Simulation summary

Zr(C2H5)CpCl2 adsorbed on Al-terminated D023-ZrAl3(110); rev-vdW-DF2 (remark: a bond is so stretched that an adsorbate may be little more than its pieces); minimum adsorbate–surface Zr–Al distance: 3.02 Å; shortest adsorbate-surface Zr-Zr bond length: 3.28 Å; minimum adsorbate–surface C–Al distance: 2.06 Å; minimum adsorbate–surface Cl–Al distance: 2.34 Å; length of the longest C-C bond within the adsorbed species: 1.53 Å; maximum Zr–C bond distance in the adsorbate: 2.60 Å
Zr(NMe2)4 adsorbed on bare Al(111), coverage 0.91 per nm², intact; r2SCAN+rVV10; shortest Zr-Al bond length between adsorbate and surface: 3.11 Å; shortest N-Al bond length between adsorbate and surface: 1.97 Å; largest Δd(Zr-N) on adsorption: 0.335 Å; largest Δd(C-N) on adsorption: 0.030 Å